Simulation summary

formula  symmetry  case  theory  remark  result
SrPdNiGa₅  #44  (010) surface plane, slab thickness = 17.8 Å  PBEsol  -  work function 4.01 eV
Ca₈Ga₂Si  #12  (100) surface plane, slab thickness = 8.5 Å  HSE06  doubtful: it includes the strain energy of another functional's geometry  surface energy 0.69 J/m2
NiBi₂  #205  (110) surface plane, slab thickness = 6.9 Å  LDA  -  density of states within about 0.4 eV of the Fermi level 0.541 states/eV per atom
Ti₂WAl  #123  (110) surface plane, slab thickness = 9.1 Å  LDA  -  work function 4.77 eV
Cr₃N  #182  (11-20) surface plane, slab thickness = 11.5 Å  HSE12s  doubtful: it includes the strain energy of another functional's geometry  surface energy 2.36 J/m2
BaAu₂Ga₂  #129  Al-on-Ga substitution (4-fold site), on 1 of 16 sublattice sites  BEEF-vdW  -  density of states within about 0.4 eV of the Fermi level 0.570 states/eV per atom
Rb4AuI2Cl  P2/m  F substituting for Cl, 1 in 4  r2SCAN  -  substitution energy -0.70 eV
Cs₂UI₆  #225  -  PBEsol+U  doubtful  density of states within about 0.4 eV of the Fermi level 0.467 states/eV per atom; spin polarisation near the Fermi level 100 %